r2SCAN meta-GGA predicts that the (10-10) surface of NiAs-type CoS (P63/mmc) (8.6 Å film) has a surface energy of 0.7 J/m2.
DFT (PBEsol) predicts that a (010)-oriented surface of monoclinic C₂Sc₂V (C2/c, No. 15) (9.7-Å-thick slab) has a surface energy of 2.2 J/m2.
PET-OMAD-S (machine-learned potential) gives a Sb-on-Al substitution (SbAl) in tetragonal MgAl₂O₄ (magnesium aluminium oxide) (I4₁/amd, No. 141) (substitution level 1/8) a substitution energy of 7.1 eV.
r2SCAN+SOC predicts that a Bi-on-Si substitution (BiSi) (next to 6 Pt and 3 Zr) in monoclinic Pt₄Si₄Zr₃ (C2/m, No. 12) (substitution level 1/12) has a density of states within about 0.4 eV of the Fermi level of 0.357 states/eV per atom.
DFT (PBEsol) predicts that a (110)-oriented surface of tetragonal Sc₄Y (I4/m, No. 87) (10.4-Å-thick slab) has a density of states within about 0.2 eV of the Fermi level of 1.957 states/eV per atom.
DFT (PBEsol) predicts that Te substituting for As in NiAs-type AlAs (P63/mmc) (1 in 18) (remark: doubtful) has a density of states within about 0.4 eV of the Fermi level of 0.181 states/eV per atom.
HSE06 hybrid DFT predicts that a (110)-oriented surface of β-dinickel diphosphate (9.9-Å-thick slab) (remark: not the ground state) has a surface energy of 0.4 J/m2.
DFT (PBEsol) predicts that a (010)-oriented surface of monoclinic Pb₃S₂Se (P2₁/m, No. 11) (12.0-Å-thick slab) has a surface energy of 0.2 J/m2.
DFT (PBEsol) predicts that a neutral vacant Ru site (VRu) in cubic RuSn (Pm-3m, No. 221) (supercell of 32 atoms, under tin-rich conditions) has a defect formation energy of 0.1 eV.
DFT-LDA predicts that a sheet of BiSbSeTe2 (Cm) (1 layer) (remark: doubtful) has an ionization energy of 5.8 eV.
DFT (PBEsol) gives a neutral O interstitial in InGaSTe (P-6m2) (32-atom cell, from the pure elements) (remark: doubtful: it includes the strain energy of another functional's geometry) a defect formation energy of -0.9 eV.
DFT (PBEsol) gives a neutral vacant I site (VI) (site 1 of 2) in rhombohedral BaI₆SrTl₂ (R3, No. 146) (calculated in a cell of 30 atoms) a net spin moment of the cell of 1 μB and a largest spin moment on one atom of 0.151 μB.
r2SCAN meta-GGA gives neutral interstitial Ga (Gaᵢ) in rhombohedral Al₂Ga₃N₆Sc (R3, No. 146) (calculated in a cell of 48 atoms) a net spin moment of the cell of 0.926 μB and a largest spin moment on one atom of 0.068 μB.
TM predicts that a P-on-S substitution (PS) (site 1 of 2) in orthorhombic AsS (arsenic(II) sulfide) (P2₁2₁2₁, No. 19) (substitution level 1/16) (remark: doubtful: it includes the strain energy of another functional's geometry) has a substitution energy of 1.6 eV.
HSE06 hybrid DFT gives Ti substituting for W in Zr2WMo3 (R-3m) (1 in 4) a density of states within about 0.4 eV of the Fermi level of 0.476 states/eV per atom.
DFT (PBEsol) predicts that LaAuAs (P3m1) has a volume of 23 Å³/atom.